## H1 In1 Mg2 (P4/nmm, No. 129)
r2SCAN meta-GGA results
cell volume per atom: 17.5 Å³ per atom

## KBeZn12 (Fm-3c)
MS2 results
magnetization M: 0.00 μ_B/atom